Calculated properties

Compound  Symmetry  Method  Result
ScGdH<sub>2</sub>Br<sub>4</sub>  P-6m2, #187  r²SCAN+rVV10 shifted to the HSE06 gap  n(E ⊥ c) at 589 nm 2.32; n<sub>c</sub>(589 nm) 2.17
Fr2AmTe3O12  R-3m  r²SCAN shifted to the HSE06 gap  n(E ⊥ c) at 589 nm 1.90; n<sub>c</sub>(589 nm) 2.01
GaNdBaO<sub>4</sub>  P2<sub>1</sub>2<sub>1</sub>2<sub>1</sub>, #19  r²SCAN shifted to the HSE06 gap  refractive index for 589 nm light polarised parallel to the a-axis 1.98; n<sub>b</sub>(589 nm) 2.00; n<sub>c</sub>(589 nm) 1.99
Ca5Cr3O12Cl  P63  r²SCAN+U shifted to the HSE06 gap  n(E ⊥ c) at 589 nm 1.96; n<sub>c</sub>(589 nm) 1.98
ZrCeBa<sub>3</sub>S<sub>6</sub>  R-3c, #167  r²SCAN+rVV10 shifted to the HSE06 gap  n(E ⊥ c) at 589 nm 2.32; n<sub>c</sub>(589 nm) 1.54
ZnVSiO5  P-1  r²SCAN+U shifted to the HSE06 gap  refractive index at 589 nm for light polarized at 11° to b 1.94; index of refraction at 589 nm along a principal axis tilted 45° from a 2.12; RI at 589 nm (20° from the c axis) 2.28
Na3NiIn2O6  C2/m  r²SCAN+U shifted to the HSE06 gap  refractive index at 589 nm for light polarized nearly perpendicular to the ab plane 1.99; refractive index at 589 nm for light polarized at 6° to b 2.16; index of refraction at 589 nm along a principal axis tilted 11° from a 2.43
FeCoLaSrO<sub>6</sub>  Cm, #8  r²SCAN+U shifted to the HSE06 gap  RI at 589 nm (26° from the c axis) 2.46; n<sub>b</sub>(589 nm) 2.68; index of refraction at 589 nm along a principal axis tilted 61° from a 2.58
C10H10Br4Cl2N2O2U  P-1  r²SCAN shifted to the HSE06 gap + spin-orbit coupling  index of refraction at 589 nm along a principal axis tilted 27° from a 1.67; refractive index at 589 nm for light polarized at 43° to b 1.84; refractive index at 589 nm for light polarized at 47° to b 1.96
VMgNaCl<sub>6</sub>  P-31c, #163  r²SCAN+U shifted to the HSE06 gap  n(E ⊥ c) at 589 nm 1.80; n<sub>c</sub>(589 nm) 1.77
USc<sub>3</sub>Tl<sub>4</sub>Se<sub>8</sub>  R-3m, #166  r²SCAN+rVV10 shifted to the HSE06 gap  n(E ⊥ c) at 589 nm 2.71; n<sub>c</sub>(589 nm) 3.15
TcCoO<sub>4</sub>Cl  P-1, #2  r²SCAN+U+rVV10 shifted to the HSE06 gap  index of refraction at 589 nm along a principal axis tilted 17° from a 2.29; refractive index at 589 nm for light polarized at 38° to b 2.35; RI at 589 nm (56° from the c axis) 2.38
Al<sub>4</sub>CdS<sub>7</sub>  Pmn2<sub>1</sub>, #31  r²SCAN+rVV10 shifted to the HSE06 gap  refractive index for 589 nm light polarised parallel to the a-axis 2.18; n<sub>b</sub>(589 nm) 2.13; n<sub>c</sub>(589 nm) 2.08
Cu<sub>3</sub>O<sub>3</sub>F  P-1, #2  r²SCAN shifted to the HSE06 gap  refractive index at 589 nm for light polarized at 43° to b 2.44; index of refraction at 589 nm along a principal axis tilted 33° from a 3.35; refractive index at 589 nm for light polarized at 56° to b 3.88
NiAgK<sub>2</sub>Cl<sub>6</sub>  I4/m, #87  r²SCAN+U shifted to the HSE06 gap  n(E ⊥ c) at 589 nm 2.34; n<sub>c</sub>(589 nm) 1.29
BaAt<sub>2</sub>·2H<sub>2</sub>O  C2/c, #15  r²SCAN shifted to the HSE06 gap  n<sub>c</sub>(589 nm) 2.05; n<sub>b</sub>(589 nm) 2.08; RI (589 nm, ⊥ bc plane) 2.08